Simulation summary

With r2SCAN, we obtain for PbCaZr2O6 (space group P4/mmm) a lattice constant a of 4.133 Å, a lattice constant c of 8.274 Å, a density of 6.177 g/cm³ and a mean distance to the nearest neighbour of 2.227 Å. With r2SCAN, we obtain for In2GaAlAs4 (space group R3m) a lattice constant a of 4.164 Å, a lattice constant c of 40.89 Å, a density of 5.080 g/cm³ and a mean distance to the nearest neighbour of 2.501 Å.